Computed values

formula; space group; theory; fluorine K-edge XANES linear dichroic signal [Mb]; E_CBM − E_peak for the first F K-edge XANES peak (BSE) [eV]
NF3; I-43m; BSE on r2SCAN; 0.00; 8.4
ClO3F; R3m; BSE on r2SCAN; 11.22; 6.9